Computed values

- bare W(110), ordered monolayer of the carboxylic acid C7H5F9O2 (R-COOH → RCOO* + ½ H2, R = 1H,1H,2H,2H-perfluorohexyl), 3.54 molecules per nm², 1 per cell: optB88-vdW on rev-vdW-DF2 geometries (remark: this kind of calculation missed its lab check; such changes were mostly too negative; noisy by about 0.05 eV; a carboxylate has bent over, and binds through its carbon too) ΔΦ 0.87 eV
- (2×1)-reconstructed germanium (100) surface with one chlorine atom bonded to each dimer atom, recoil ejection of Cl from the surface, recoil of the topmost Cl atom (1 Cl-Ge bond to the surface) at 25° to the outward normal, random open azimuth, 1.28 nm² supercell at 0 K: r2SCAN molecular dynamics (remark: not checked against measurements) est. post-escape outward K.E. of Cl (recoil energy 4.607 eV) 0.08 eV, est. post-escape outward K.E. of Cl (recoil energy 4.902 eV) 0.35 eV, est. post-escape outward K.E. of Cl (recoil energy 5.767 eV) 1.09 eV
- sphalerite-type GaN with Cr occupying 25% of the cation sublattice, zero stress, one Ga36Cr12N48 special quasirandom structure (SQS): LDA (remark: the same calculation in HSE06 missed its lab check) calculated energy gap (counting any defect levels) 0.00 eV
- ZnF2(110) carrying one additional ZnF2 formula unit, ligand transfer F* + Sn(acac)2 → acac* + SnF(acac), which hands acac to the added Zn atom (originally bonded to 5 F), surface unit cell of 1.65 nm²: ωB97M-V//r2SCAN+rVV10 (remark: r2SCAN+rVV10 missed its lab check on barriers; a higher saddle may lie on the way; a lower path may exist; the saddle covers only a later part of the step; the saddle covers only part of the step) barrier for the reverse step, starting from an intermediate 0.40 eV
- wurtzite gallium(III) nitride, complex formed by gallium-site indium and gallium-site cadmium (InGa–CdGa), charge 0, spin 1/2, about Cs symmetry, nucleus: Ga with 4 N at 1.94 to 1.95 Å, 4.36 Å from the atom with the most spin, mean of 2 alike: PBEsol on HSE06 geometries e²qQ/h for ⁶⁹Ga 2.33 MHz, Voronoi spin population of the atom 0.001 electrons
- amorphous InGaZnO4 of low density (5.53 g/cm³), In atom (bonded to 5 O; 2.81 Å from the defect) at an O vacancy with one H 3.2 Å away (charge -1; as H on metal; the missing O was bonded to 3 In and 1 Ga; the metals nearest to the vacant site are Zn at 1.4 Å, In at 1.8 Å, In at 2.3 Å, Ga at 3.0 Å and Ga at 3.5 Å): HSE06 on r2SCAN geometries (remark: such values missed their lab check, which had only other elements; a learned potential made the glass; metals trap two of the electrons, and in HSE06 such forms are almost never as stable as charge +1; includes a lasting rearrangement of the glass; the sign means little, as η is near 1) ¹¹⁵In NMR quadrupolar coupling parameter C_Q -205 MHz
- one P atom on free-standing monolayer h-BN with a six-atom hole (one ring) whose 6 rim atoms each carry one H: HSE06-D3(BJ) on r2SCAN+rVV10 geometries (remark: barely checked against measurements; a lower state that displaces an atom of the sheet isn't counted) E_ads at the preferred site (vs. isolated atom, > 0 if bound) 0.44 eV, energy of the deepest site relative to adsorption on the pristine sheet -0.27 eV
- single Zn atom on Te-deficient freestanding monolayer 1H-MoTe2, one Te atom removed from the top surface, at its adsorption site for approach from above, sheet supercell of 62 atoms: HSE06+rVV10 on r2SCAN+rVV10 geometries absolute HOMO level on the vacuum scale, atom side -5.26 eV, LUMO level, with the atom-side vacuum level as zero -4.06 eV